Computed values

Crystal; Space group; System; Functional; Remark; CBM depth below vacuum [eV]; measured
Sr₃Fe₂O₈; C2/m, #12; (001) slab, Sr-terminated, with 2 O beneath, from the bulk band edges; HSE06 hybrid DFT; -; 2.7; -
Zn₃P₂S₈; P4̄n2, #118; (111) slab, terminated by 4 S, with 3 Zn beneath, from the bulk band edges; r2SCAN meta-GGA; -; 3.6; -
MgHgS2; Cm; (010) surface, ending in MgHgS2 over MgHgS2, from the bulk band edges; HSE06 hybrid DFT; -; 4.4; -
BaCuO2(O2); P-1; (001) surface, ending in O over BaO, from the bulk band edges; r2SCAN meta-GGA; -; 3.8; -
CoCrF₅; Immm, #71; (010) slab, F-terminated, with CoCrF₃ beneath, from the bulk band edges; HSE06 hybrid DFT; -; 3.2; -
cubic RbCdF3; Pm-3m; (110) surface, ending in half a plane of F over RbCdF, from the bulk band edges; HSE06 hybrid DFT; -; 3.2; -
InAsO₄·H₂O; P1̄, #2; (010) slab, O-terminated, with H beneath, from the bulk band edges; HSE06 hybrid DFT; -; 3.9; -
BaYAgSe₃; P2₁/m, #11; (001) slab, Se-terminated, with YSe beneath, from the bulk band edges; HSE06 hybrid DFT; -; 3.8; -
Sr₂Ru₃O₈; C2/m, #12; (311̄) slab, O-terminated, with O and Ru beneath, from the bulk band edges; HSE06 hybrid DFT; -; 3.6; -
arsenopyrite FeAsS; -; (100) slab, As-terminated, with Fe beneath, from the bulk band edges; HSE06 hybrid DFT; -; 4.2; -
InGa3O6; P-1; (011) surface, ending in Ga over O, from the bulk band edges; HSE06 hybrid DFT; -; 5.3; -
Ba₃SiO; Pnma, #62; (001) slab, terminated by 2 Ba, with Ba beneath, from the bulk band edges; HSE06 hybrid DFT; -; 1.2; -
Ba5TeSe4; Immm; (001) surface, ending in half a plane of BaTe over Se, from the bulk band edges; r2SCAN+rVV10; -; 2.9; -
PrHo3S6; P21/m; (30-1) surface, ending in S over 2 S, from the bulk band edges; HSE06 hybrid DFT; 4f levels left out; 4.9; -
Sr₂CaSbN; P4/mmm, #123; (110) slab, terminated by a half layer of Sr, with CaSbN beneath, from the bulk band edges; HSE06 hybrid DFT; The ionisation energy lies outside the usual range, so it may be wrong; 0.8; -
HgC₄N₃H₅Cl₂; P2₁/m, #11; (011) slab, terminated by H (out of NH₂), with H (out of HCl₂), 2 C (out of C₃N), CNH (out of HgC₂N₂H₂), CN (out of C₃N), Cl (out of HCl₂), NH (out of NH₂) and H beneath, from the bulk band edges; HSE06 hybrid DFT; -; 2.3; -
VMoO₅; P4/n, #85; (001) slab, O-terminated, with V and 4 O beneath, from the bulk band edges; r2SCAN+rVV10; -; 5.7; -
CuGeF₆; P1̄, #2; (101̄) slab, F-terminated, with 2 F beneath, from the bulk band edges; HSE06 hybrid DFT; -; 5.5; -
Cu₄In₃AlSe₈; P1, #1; (001) slab, Cu-terminated, with Se beneath, from the bulk band edges; HSE06 hybrid DFT; -; 4.6; -
jacobsite (MnFe₂O₄); -; (110) slab, terminated by a half layer of Fe, with O beneath, from the bulk band edges; HSE06 hybrid DFT; -; 4.4; -
Ba₄CaS₅; R3̄m, #166; (101̄7) slab, terminated by a half layer of S, with Ba, S, Ba, S and Ca beneath, from the bulk band edges; r2SCAN+rVV10; -; 2.3; -
SrMn₂As₂; I4/mmm, #139; (001) slab, terminated by a half layer of Sr, with As beneath, from the bulk band edges; HSE06 hybrid DFT; The ionisation energy lies outside the usual range, so it may be wrong; 1.0; -
zinc-blende GaP; F4̄3m, #216; (100) slab, terminated by a half layer of Ga, with P beneath, from the bulk band edges; r2SCAN meta-GGA; -; 3.2; electron affinity 3.4 eV ((100) face, cleaned and annealed surface, UV photoemission)
Ag₃PdF₇; Cm, #8; (100) slab, terminated by 2 F, with F beneath, from the bulk band edges; r2SCAN meta-GGA; -; 6.4; -
thiospinel FeRh₂S₄; -; (100) slab, Fe-terminated, with 2 S beneath, from the bulk band edges; HSE06 hybrid DFT; -; 4.9; -
K6Si2OS6; P21/c; (010) surface, ending in K over S and K, from the bulk band edges; HSE06 hybrid DFT; -; -0.2; -
AgInGa₄Te₈; C2, #5; (001) slab, Te-terminated, with Ga, Te and Te beneath, from the bulk band edges; HSE06 hybrid DFT; -; 4.3; -
SnIrS; P2₁/c, #14; (001) slab, S-terminated, with Sn beneath, from the bulk band edges; r2SCAN meta-GGA; -; 4.3; -
MnHfSb₂O₈; Cmmm, #65; (010) slab, terminated by 2 O, with MnHfSb₂O₄ beneath, from the bulk band edges; HSE06 hybrid DFT; -; 5.3; -
SrZrO3; Cmcm; (010) surface, ending in Sr2O2 over O, from the bulk band edges; HSE06 hybrid DFT; -; 0.0; -
Sn₂Se₃S; P1̄, #2; (1̄11) slab, terminated by 2 Se, with 2 Sn beneath, from the bulk band edges; HSE06 hybrid DFT; -; 5.4; -
K₆CdO₄; P6₃mc, #186; (112̄0) slab, terminated by K (out of KO), with O (out of KO) and K beneath, from the bulk band edges; r2SCAN meta-GGA; -; -0.1; -